Calculated properties

We ran HSE03 on SrSnH6 [R-3] and found that its onset of strong absorption (10 per μm) is 3.673 eV, its reflectance at 589 nm is 15.60 %, its refractive index at 589 nm is 2.306, its extinction coefficient at 589 nm is 0.000, its refractive index at 193 nm is 2.560 and its extinction coefficient at 193 nm is 1.683.
When CsRbTlSb(010) surface [Imm2] (slab thickness = 6.2 Å) is calculated with optB88-vdW, the calculated smallest direct gap is 0.226 eV.
When Mn2Pd3Ag4Au2 [C2/m] is calculated with DFT (PBEsol), the volume is 15.6 Å³/atom.
When iron substituting for rhodium in RhInBi [F-43m] (1/8 substitution) is calculated with r2SCAN meta-GGA, the substitution energy is 1.57 eV.
When a thin (110)-oriented layer of Ba2AuP (thickness t ≈ 8 Å (ordered-cell indices), As substitution at the outermost P sites) is calculated with HISS, the calculated smallest direct gap is 0.762 eV.
When iron substituting for platinum (site 1 of 2) in CoPt3Ni4 [P4/mmm] (dopant: Fe, 16.7%) is calculated with DFT (PBEsol), the lattice constant a is 2.620 Å, the lattice constant c is 14.07 Å, the mean distance from the doped site to its 12 nearest neighbours is 2.571 Å and the change in volume per atom is -1.799 %.
We ran rev-vdW-DF2 on MgGaAlSe3Te [P1] and found that its volume is 27.1 Å³/atom.
When a neutral cadmium interstitial in Cd3SSe2 [P6_3mc] (48-atom supercell) is calculated with mTASK, the net spin moment of the cell is 0.012 μB and the largest spin moment on one atom is 0.001 μB.
When a neutral aluminum monovacancy (site 3 of 5) in ordered Ga0.375Al0.625P0.125As0.875 [Pm] (pure-element reservoirs, 32-atom supercell) is calculated with vdW-DF-cx (remark: doubtful: it includes the strain energy of another functional's geometry), the formation energy is 3.74 eV.
We ran AM05 on Ti2ZnN MAX phase and found that its density of states within about 0.4 eV of the Fermi level is 0.549 states/eV per atom.
We ran SCAN+rVV10 on BaGaAl(100) surface [P4/nmm] (slab thickness = 4.4 Å) (remark: doubtful: it includes the strain energy of another functional's geometry) and found that its surface energy is 0.81 J/m2.
When BaSrCrO4(010) surface [P2_1/m] (slab thickness = 11.5 Å) is calculated with HSE06 hybrid DFT, the mean distance to the nearest neighbour is 1.973 Å, the distance between the film's outermost nuclei is 10.92 Å and the shortest distance between two atoms is 1.729 Å.
We ran MACE-MPA-0 (machine-learned potential) on ruthenium trioxide (RuO3) [P6_322] and found that its formation energy is -0.86 eV/atom.
When a thin (0001)-oriented layer of iron (Fe) (around 8 Å in thickness) is calculated with r2SCAN meta-GGA, the net magnetic moment is 2.70 μB/atom.
When Pd3NiCu2(110) surface [P4/mmm] (slab thickness = 6.2 Å) is calculated with r2SCAN meta-GGA (remark: doubtful: it includes the strain energy of another functional's geometry), the surface energy is 1.64 J/m2.
When Y2PdGa [Fm-3m] is calculated with DFT-LDA, the formation energy is -0.73 eV/atom.
We ran HSE06 hybrid DFT on a neutral calcium-on-barium antisite in Ba4Sr4Ca5 [P-1] (26-atom supercell) and found that its density of states within about 0.4 eV of the Fermi level is 1.093 states/eV per atom.
When the (110) surface of Hf4MnFe3 [P4/mmm] (4.4 Å film) is calculated with PBEsol+DMFT, the largest lasting moment of a d shell in the paramagnet is 2.077 μB and the largest instantaneous moment of a d shell is 2.707 μB.
When Mg substituting for Na (5-fold site) in Na2MnP2O7 [P-1] (1 in 8) is calculated with r2SCAN meta-GGA, the net spin moment of the cell is 19 μB and the largest spin moment on one atom is 4.399 μB.
When a sheet of Si2Se [Cmcm] (2 layers) is calculated with HSEsol, the calculated band gap is 0.54 eV.
When ScIn5CN5 [P1] (two solute atoms far from each other) is calculated with r2SCAN meta-GGA (remark: doubtful: the moment doesn't fit the electron count, so bands are partly filled on this k-mesh), the net spin moment of the cell is 1.89 μB and the largest spin moment on one atom is 0.603 μB.
When a neutral Mg vacancy (site 5 of 5) in Mg15Mn [P-6m2] (48-atom cell) is calculated with r2SCAN meta-GGA, the density of states within about 0.4 eV of the Fermi level is 0.379 states/eV per atom, the spin polarisation near the Fermi level is -14.07 % and the largest spin moment on one atom is 4.124 μB.
We ran HSE06 hybrid DFT on LaPd3Ge [Imma] and found that its volume is 20.0 Å³/atom.
We ran r2SCAN+rVV10 on a neutral N vacancy in Li14P2N6O3 [P-3] (25-atom cell, from the pure elements) (remark: doubtful: it includes the strain energy of another functional's geometry) and found that its formation energy is 4.75 eV.